Formula & System & Theory & Remark & Result \\
\hline
anatase (TiO2) & Zr at the Ti position & r2SCAN & this charge state isn't settled & distance from the Zr atom to its nearest neighbour, O (charge +2) 1.98 Å; displacement of the Zr atom from the lattice site (charge +2) 0.07 Å \\
reaction Cu(acac)2* → Cu(CH3C(O)CHC(CH2)O)(acac)* + H* on Al-terminated θ-CuAl2(001) & acac: acetylacetonate & harmonic transition-state theory on RPBE//rev-vdW-DF2 & the surface itself rearranges; a bond is so stretched that an adsorbate may be little more than its pieces; it probably has a faster way to split & log10 of the backward rate constant in s⁻¹ (300 °C, per site at unit coverages) 4.3 \\